diamond (Fd-3m) with 1.56% of the C atoms replaced by Tl (2.8×10²¹ cm⁻³), periodic dopants in the neutral charge state, lattice vectors of the r2SCAN-relaxed undoped host, spin-orbit effects omitted | LAK on r2SCAN geometries (remark: not checked against measurements; the valence band edge is ill-defined) | computed centroid of the lowest minority-spin in-gap impurity band above the VBM: 0.92 eV | computed low-energy edge of the first minority-channel impurity band in the forbidden gap, referenced to the valence band edge: 0.70 eV | computed top of the lowest minority-spin impurity-derived gap band above Ev: 1.66 eV | occupation of the lowest in-gap minority-spin impurity band: 96 % | Tl site-projected fraction of the lowest minority-channel impurity band in the gap: 29 % | percentage of the lowest-energy minority-spin dopant-induced gap band residing on atoms next to thallium: 39 %